crystal & symmetry & theory & remark & result \\
\hline
ScFeO3 & R-3c, no. 167 & vdW-DF-cx & doubtful & formation energy -2.60 eV/atom \\
Sb2S2Te & R3m & rev-vdW-DF2 & - & electron effective mass 0.41 m_e \\